When Ca incorporated on the Ga sublattice (Ca_Ga) in monoclinic gallium(III) oxide (lowest-energy configuration for each charge state) is calculated with hybrid DFT (HSE06) (remark: not checked against measurements), the change in formation energy at a hydrostatic volume change of -1.5% (charge -1, Fermi level at the valence band top) is 217 meV, the change in formation energy at a hydrostatic volume change of +1.5% (charge -1, Fermi level at the valence band top) is -216 meV, the change in formation energy at -2% biaxial strain in the (001) plane (charge -1, Fermi level at the valence band top) is 435 meV, the change in formation energy at +2% biaxial strain in the (001) plane (charge -1, Fermi level at the valence band top) is -565 meV, the change in formation energy at -1% strain under uniaxial stress along [100] (charge -1, Fermi level at the valence band top) is 50 meV and the change in formation energy at +1% strain under uniaxial stress along [100] (charge -1, Fermi level at the valence band top) is -52 meV. When a pair made of a Co interstitial and a substitutional B atom (Co_i–B_Si) in diamond cubic silicon [Fd-3m] (lowest-energy configuration for each charge state) is calculated with hybrid DFT (HSE06), the change in formation energy at a hydrostatic volume change of -1.5% (charge 0) is -121 meV, the change in formation energy at a hydrostatic volume change of +1.5% (charge 0) is 116 meV, the change in formation energy at -2% biaxial strain in the (001) plane in the most favourable orientation (charge 0) is -203 meV, the change in formation energy at +2% biaxial strain in the (001) plane in the most favourable orientation (charge 0) is 194 meV, the change in formation energy at -1% strain under uniaxial stress along [110] in the most favourable orientation (charge 0) is -58 meV and the change in formation energy at +1% strain under uniaxial stress along [110] in the most favourable orientation (charge 0) is 34 meV.